optB88-vdW//rev-vdW-DF2 predicts that AlF on Al/Ir-terminated IrAl(110) (remark: the same calculation in rev-vdW-DF2 missed its lab check on binding energies) has a harmonic-oscillator adsorption free energy at 10 Pa, 200 °C of -1.90 eV, a harmonic-oscillator adsorption free energy at 10 Pa, 300 °C of -1.67 eV and a harmonic-oscillator adsorption free energy at 10 Pa, 400 °C of -1.44 eV.

r2SCAN+rVV10//rev-vdW-DF2 predicts that CH3CH2CH2CH3* on Ru(0001) (remark: the same calculation in rev-vdW-DF2 missed its lab check on binding energies) has a harmonic-oscillator adsorption free energy at 10 Pa, 200 °C of 0.40 eV, a harmonic-oscillator adsorption free energy at 10 Pa, 300 °C of 0.63 eV and a harmonic-oscillator adsorption free energy at 10 Pa, 400 °C of 0.86 eV.